Calculations on Fe₉CoPd₂ [P4/mmm] ((001) in-plane biaxial strain of -0.75%) with PBEsol yield a cell length a of 3.965 Å, a cell parameter along the c axis of 9.081 Å, a mass density of 9.005 g/cm3, a ⟨dNN⟩ of 2.473 Å, a shortest bond length from Pd to its first coordination sphere of 2.517 Å and a longest Pd–X distance (X = first-shell neighbor) of 3.197 Å.